DFT results

[HISS] an O vacancy near the interface of amorphous Al2O3 on amorphous InGa3Zn2O8, 0.4 Å into the amorphous Al2O3 from interface 2, at a site bonded to 2 Al + 1 Ga + 1 In (remark: one site in one model; shallow levels aren't counted; includes a wider rearrangement of the stack; a lower structure may be missing): stable defect charge from VBM to CBM of amorphous InGa3Zn2O8 = 2 e
[HSE] silicon substituting for gallium near the interface of amorphous HfO2 on amorphous InGa3Zn2O8, 3.0 Å into the a-InGa3Zn2O8 from interface 1 (remark: one site in one model; shallow levels aren't counted): stable defect charge from VBM to CBM of amorphous InGa3Zn2O8 = 1 e